Computed values

Zn3Mg2O5 (R3m), at 4.5 GPa
functional: DFT-PBEsol
change in volume: -3.062 %

Y2Se2Te (I-4m2), at 6 GPa
functional: DFT-PBEsol
change in volume: -9.427 %

MoW3O12 (I4mm), at 2 GPa
functional: DFT-r2SCAN
change in volume: -1.300 %

ZnSnO2 (P4mm), at 1 GPa
functional: PBE+D3(BJ)
change in volume: -3.490 %